DFT results

According to PBEsol, a kink in a ledge lying along [11̄1] on the (110) surface plane of Mo (Im3̄m) (unreconstructed, from the vicinal (17 14 -5) and (15 10 -3) surfaces with kinks 11.7 and 9.9 Å apart and terraces 9.1 and 8.7 Å wide, mean of its two sorts of kink) (remark: the same calculation in r2SCAN+rVV10 missed its lab check) has an estimated mean kink–kink distance for noninteracting thermal kinks at T = 25 °C of 26000 nm, an estimated mean kink–kink distance for noninteracting thermal kinks at T = 200 °C of 290 nm and an estimated mean kink–kink distance for noninteracting thermal kinks at T = 400 °C of 30 nm.